First-principles data

gaseous As(NCO)3⁺, doublet, cation of: tris(isocyanato)arsine by ωB97X-D3(BJ) → arsenic–nitrogen distance (centre to ligand) 1.762 Å, nitrogen–arsenic–nitrogen angle 106 deg